Task: estimate the r2SCAN+rVV10 result for a neutral P vacancy in In2Al2PAs3 [R3m] (32-atom cell).
Answer: calculated ε(lowest unoccupied) − ε(highest occupied) 0.000 eV